When a Si-for-As substitution (site 3 of 3) in a sheet of ordered GeAs0.5P0.5 (doped with 16.7% silicon) is calculated with r²SCAN (remark: doubtful), the ionization energy is 5.7 eV.

When a Cl-for-S substitution in Li3NbS4 in P-43m (substituted fraction x = 1/16) is calculated with SCAN, the net spin moment of the cell is 1 μB and the largest spin moment on one atom is 0.648 μB.

We ran PBE on MgTiB4 in Immm and found that its mean distance from Ti to its 12 nearest neighbours is 2.427 Å.

We ran PBEsol on a Rb-for-Ba substitution in double perovskite Ba2MnMoO6 in Fm-3m (doped with 12.5% rubidium) and found that its density of states within about 0.4 eV of the Fermi level is 0.329 states/eV per atom, its spin polarisation near the Fermi level is 5.60 %, its net spin moment of the cell is 12.33 μB and its largest spin moment on one atom is 3.163 μB.